Compound  Case  Theory  Remark  Result
amorphous Ga-Zn oxide (Ga:Zn = 5:1)  O atom (bonded to 2 Ga and 1 Zn; 2.77 Å from the defect) at interstitial H (charge +1; as a hydroxyl; nearest metals Ga at 2.5 Å, Ga at 2.6 Å, Ga at 2.6 Å, Ga at 2.7 Å and Ga at 3.3 Å)  LAK on r2SCAN geometries  such values missed their lab check; a learned potential made the glass; includes a lasting rearrangement of the glass  ¹⁷O quadrupole coupling constant (C_Q) -3.30 MHz
amorphous indium-gallium oxide (1:1 In:Ga)  O atom (bonded to 2 In and 2 Ga at 1.89 to 2.27 Å), defect-free, melt-quenched sample 5  r2SCAN with semicore states  such values missed their lab check; a learned potential made the glass  ¹⁷O quadrupole coupling constant (C_Q) -3.16 MHz
a-InGaZnO (In:Ga:Zn = 1:3:6)  O atom (bonded to 1 In, 1 Ga and 1 Zn; 2.95 Å from the defect) at an O vacancy (charge 0; the missing O was bonded to 1 Ga and 3 Zn; nearest metals Zn at 1.5 Å, Ga at 1.6 Å, Zn at 2.0 Å, Zn at 2.7 Å and Zn at 3.5 Å)  LAK on r2SCAN geometries  such values missed their lab check; a learned potential made the glass  ¹⁷O quadrupole coupling constant (C_Q) 5.11 MHz
amorphous In-Ga-Zn oxide (In:Ga:Zn = 3:2:1)  O atom (bonded to 2 In and 2 Zn; to 3 In and 2 Zn without the defect; 2.54 Å from the defect) at an O vacancy holding one H (charge +1; as H on metal; the missing O was bonded to 1 In, 1 Ga and 1 Zn; nearest metals Ga at 1.8 Å, Zn at 1.9 Å, In at 2.3 Å, Ga at 3.2 Å and Ga at 3.5 Å)  r2SCAN meta-GGA  such values missed their lab check; a learned potential made the glass  ¹⁷O quadrupole coupling constant (C_Q) -1.58 MHz; quadrupolar asymmetry 0.72
amorphous indium-gallium oxide (3:1 In:Ga)  O atom (bonded to 3 In and 1 Ga; 2.61 Å from the defect) at an O vacancy with one H 3.6 Å away (charge -1; as H on metal; the missing O was bonded to 3 In and 1 Ga; the metals nearest to the vacant site are Ga at 1.3 Å, In at 1.7 Å, In at 2.6 Å, In at 2.6 Å and In at 3.7 Å)  HSE06 on r2SCAN geometries  such values missed their lab check; a learned potential made the glass; metals trap two of the electrons, and in HSE06 such forms are almost never as stable as charge +1  ¹⁷O quadrupole coupling constant (C_Q) 2.94 MHz
amorphous Ga-Zn oxide (Ga:Zn = 2:1)  O atom (bonded to 3 Ga; 3.14 Å from the defect) at an O vacancy (charge 0; the missing O was bonded to 2 Ga and 2 Zn; nearest metals Ga at 1.6 Å, Ga at 1.8 Å, Zn at 2.5 Å, Zn at 2.6 Å and Zn at 2.8 Å)  HSE06 on r2SCAN geometries  such values missed their lab check; a learned potential made the glass  ¹⁷O quadrupole coupling constant (C_Q) 5.26 MHz
amorphous In-Ga oxide (In:Ga = 1:2)  O atom (bonded to 1 In and 2 Ga; 2.75 Å from the defect) at interstitial H (charge -1; as a hydroxyl; nearest metals Ga at 2.5 Å, Ga at 2.6 Å, In at 2.9 Å, In at 3.1 Å and Ga at 3.3 Å)  LAK on r2SCAN geometries  such values missed their lab check; a learned potential made the glass; it may ionize in a larger cell; metals trap two of the electrons, and in HSE06 such forms are almost never as stable as charge +1  ¹⁷O quadrupole coupling constant (C_Q) 5.25 MHz
amorphous In-Ga-Zn oxide (In:Ga:Zn = 3:1:1)  O atom (bonded to 2 In and 2 Ga; to 2 In and 1 Ga without the defect; 3.81 Å from the defect) at interstitial H (charge -1; as a hydroxyl; nearest metals In at 2.4 Å, In at 2.7 Å, In at 2.7 Å, In at 3.0 Å and Ga at 3.2 Å)  r2SCAN meta-GGA  such values missed their lab check; a learned potential made the glass; the structure isn't a minimum in HSE06; it may ionize in a larger cell; metals trap two of the electrons, and in HSE06 such forms are almost never as stable as charge +1  ¹⁷O quadrupole coupling constant (C_Q) 2.42 MHz; quadrupolar asymmetry 0.54
amorphous Ga-Zn oxide (Ga:Zn = 1:5)  O atom (bonded to 4 Zn; 3.72 Å from the defect) at interstitial H (charge -1; as a hydroxyl; nearest metals Zn at 2.5 Å, Zn at 2.5 Å, Zn at 2.8 Å, Zn at 2.9 Å and Ga at 3.0 Å)  LAK on r2SCAN geometries  such values missed their lab check; a learned potential made the glass; metals trap two of the electrons, and in HSE06 such forms are almost never as stable as charge +1; includes a lasting rearrangement of the glass  ¹⁷O quadrupole coupling constant (C_Q) -1.14 MHz
amorphous InGaZnO4 of low density (5.53 g/cm³)  O atom (bonded to 2 Ga and 1 Zn; 2.80 Å from the defect) at two interstitial H from a split H2 (charge 0; as one H on metal and a hydroxyl; the metals nearest to either H are Zn at 1.6 Å, Ga at 2.4 Å, Zn at 2.5 Å, Ga at 2.6 Å and Zn at 2.7 Å)  r2SCAN meta-GGA  such values missed their lab check; a learned potential made the glass  ¹⁷O quadrupole coupling constant (C_Q) -4.94 MHz; quadrupolar asymmetry 0.25
amorphous indium-gallium oxide (1:5 In:Ga)  O atom (bonded to 1 In and 2 Ga; 3.82 Å from the defect) at interstitial H (charge +1; as a hydroxyl; nearest metals Ga at 2.3 Å, Ga at 2.5 Å, In at 2.5 Å, Ga at 2.6 Å and Ga at 3.0 Å)  r2SCAN meta-GGA  such values missed their lab check; a learned potential made the glass  ¹⁷O quadrupole coupling constant (C_Q) 5.45 MHz; quadrupolar asymmetry 0.76
a-InGaZnO (In:Ga:Zn = 1:2:1)  O atom (bonded to 1 In, 1 Ga and 1 Zn at 1.80 to 2.07 Å), defect-free, melt-quenched sample 5  LAK on r2SCAN geometries  such values missed their lab check; a learned potential made the glass  ¹⁷O quadrupole coupling constant (C_Q) -4.80 MHz
a-InGaZnO (In:Ga:Zn = 1:4:1)  O atom (bonded to 1 In, 1 Ga and 2 Zn; 3.33 Å from the defect) at an O vacancy (charge 0; the missing O was bonded to 1 In, 1 Ga and 1 Zn; nearest metals In at 2.3 Å, Zn at 2.3 Å, Ga at 2.6 Å, Ga at 2.6 Å and Zn at 3.2 Å)  HSE06 on r2SCAN geometries  such values missed their lab check; a learned potential made the glass; it may ionize in a larger cell; includes a lasting rearrangement of the glass  ¹⁷O quadrupole coupling constant (C_Q) 2.48 MHz
amorphous In-Zn oxide (In:Zn = 1:1)  O atom (bonded to 3 In and 1 Zn; 2.87 Å from the defect) at an O vacancy holding one H (charge +1; as H on metal; the missing O was bonded to 3 In and 1 Zn; nearest metals Zn at 1.8 Å, In at 2.2 Å, In at 2.3 Å, In at 2.8 Å and In at 2.9 Å)  r2SCAN meta-GGA  such values missed their lab check; a learned potential made the glass  ¹⁷O quadrupole coupling constant (C_Q) 1.08 MHz; quadrupolar asymmetry 0.42
a-InGaZnO (In:Ga:Zn = 2:3:1)  O atom (bonded to 2 In and 1 Zn; to 2 In, 1 Ga and 1 Zn without the defect; 2.24 Å from the defect) at an O vacancy (charge +2; the missing O was bonded to 2 In and 2 Zn; nearest metals In at 1.8 Å, Zn at 2.0 Å, Zn at 2.3 Å, In at 3.0 Å and Ga at 3.3 Å)  r2SCAN meta-GGA  such values missed their lab check; a learned potential made the glass  ¹⁷O quadrupole coupling constant (C_Q) 5.65 MHz; quadrupolar asymmetry 0.24
amorphous indium-gallium oxide (2:1 In:Ga)  O atom (bonded to 4 In; 2.57 Å from the defect) at interstitial H (charge +1; as a hydroxyl; nearest metals In at 2.5 Å, In at 2.7 Å, In at 2.7 Å, In at 2.8 Å and In at 2.9 Å)  HSE06 on r2SCAN geometries  such values missed their lab check; a learned potential made the glass  ¹⁷O quadrupole coupling constant (C_Q) 1.82 MHz
amorphous indium-zinc oxide (1:2 In:Zn)  O atom (bonded to 1 In and 3 Zn; 3.00 Å from the defect) at an O vacancy holding one H (charge +1; as H on metal; the missing O was bonded to 4 Zn; nearest metals Zn at 1.9 Å, Zn at 1.9 Å, Zn at 2.0 Å, Zn at 2.5 Å and Zn at 3.5 Å)  HSE06 on r2SCAN geometries  such values missed their lab check; a learned potential made the glass; the sign means little, as η is near 1  ¹⁷O quadrupole coupling constant (C_Q) -1.18 MHz
amorphous In-Zn oxide (In:Zn = 1:5)  O atom (neighbours Zn at 1.97 Å (which has 4 O), Zn at 1.98 Å (4 O), Zn at 1.99 Å (4 O), In at 2.10 Å (5 O); 3.58 Å from the defect) at an O vacancy (charge +2; the missing O was bonded to 1 In and 2 Zn; nearest metals In at 2.1 Å, Zn at 2.3 Å, Zn at 2.4 Å, Zn at 3.1 Å and Zn at 3.1 Å)  HSE06 on r2SCAN geometries  such values missed their lab check; a learned potential made the glass  ¹⁷O quadrupole coupling constant (C_Q) 2.18 MHz; quadrupolar asymmetry 0.70
amorphous Ga-Zn oxide (Ga:Zn = 1:2)  O atom (bonded to 1 Ga and 3 Zn; 2.62 Å from the defect) at an O vacancy holding one H (charge +1; as H on metal; the missing O was bonded to 1 Ga and 3 Zn; nearest metals Zn at 1.7 Å, Zn at 2.3 Å, Zn at 2.5 Å, Zn at 2.6 Å and Ga at 3.3 Å)  LAK on r2SCAN geometries  such values missed their lab check; a learned potential made the glass; includes a lasting rearrangement of the glass  ¹⁷O quadrupole coupling constant (C_Q) -4.98 MHz
amorphous indium-zinc oxide (2:1 In:Zn)  O atom (bonded to 3 In and 1 Zn; 2.95 Å from the defect) at an O vacancy with one H 2.7 Å away (charge -1; as H on metal; the missing O was bonded to 3 In and 1 Zn; the metals nearest to the vacant site are In at 1.5 Å, In at 2.1 Å, Zn at 2.2 Å, In at 2.4 Å and In at 3.7 Å)  HSE06 on r2SCAN geometries  such values missed their lab check; a learned potential made the glass; it may ionize in a larger cell; metals trap two of the electrons, and in HSE06 such forms are almost never as stable as charge +1  ¹⁷O quadrupole coupling constant (C_Q) 2.58 MHz
amorphous gallium-zinc oxide (1:1 Ga:Zn)  O atom (bonded to 1 Ga and 2 Zn; to 1 Ga and 3 Zn without the defect; 2.62 Å from the defect) at an O vacancy (charge +2; the missing O was bonded to 4 Zn; nearest metals Zn at 2.3 Å, Zn at 2.5 Å, Zn at 2.7 Å, Zn at 2.7 Å and Ga at 3.3 Å)  LAK on r2SCAN geometries  such values missed their lab check; a learned potential made the glass  ¹⁷O quadrupole coupling constant (C_Q) 3.83 MHz
a-InGaZnO (In:Ga:Zn = 2:1:3)  O atom (bonded to 1 In and 2 Zn at 1.88 to 2.06 Å), defect-free, melt-quenched sample 3  r2SCAN with semicore states  such values missed their lab check; a learned potential made the glass  ¹⁷O quadrupole coupling constant (C_Q) 5.20 MHz
amorphous In-Ga-Zn oxide (In:Ga:Zn = 2:1:1)  O atom (bonded to 2 In and 2 Zn; 3.75 Å from the defect) at an O vacancy with one H 2.6 Å away (charge -1; as H on metal; the missing O was bonded to 3 In; the metals nearest to the vacant site are In at 1.7 Å, In at 1.8 Å, In at 2.3 Å, In at 3.1 Å and Ga at 3.4 Å)  r2SCAN meta-GGA  such values missed their lab check; a learned potential made the glass; it may ionize in a larger cell; metals trap two of the electrons, and in HSE06 such forms are almost never as stable as charge +1  ¹⁷O quadrupole coupling constant (C_Q) 0.94 MHz; quadrupolar asymmetry 0.65
a-InGaZnO (In:Ga:Zn = 2:1:2)  O atom (bonded to 2 In, 1 Ga and 1 Zn; 2.97 Å from the defect) at an O vacancy holding one H (charge -1; as H on metal; the missing O was bonded to 2 In and 2 Zn; nearest metals In at 2.0 Å, Zn at 2.0 Å, In at 2.1 Å, Zn at 2.3 Å and Ga at 3.4 Å)  r2SCAN meta-GGA  such values missed their lab check; a learned potential made the glass; it may ionize in a larger cell; metals trap two of the electrons, and in HSE06 such forms are almost never as stable as charge +1  ¹⁷O quadrupole coupling constant (C_Q) 1.71 MHz; quadrupolar asymmetry 0.73